{"compound": "diamond cubic Si", "system": "substitutional Ni (NiSi), charge -1, spin 1/2, about Cs symmetry, nucleus: Ni with 4 Si at 2.23 to 2.27 Å, part of the defect and with the most spin", "method": "DD-PBE0 on HSE06 geometries", "remark": "not the lowest state that a search found; the ground state is unsure", "N↑ − N↓ in the atom's Voronoi cell [electrons]": 0.379}
{"compound": "4H-SiC", "space_group": "P6_3mc", "system": "H–H defect pair (H_i–H_i), 4H polytype, charge -1, spin 1/2, about C1 symmetry, nucleus: Si with 4 C at 1.89 to 1.90 Å and 1 H at 1.90 Å, 1.9 Å from the atom with the most spin", "method": "PBEsol on HSE06 geometries", "remark": "this charge is never the stable one", "N↑ − N↓ in the atom's Voronoi cell [electrons]": 0.021}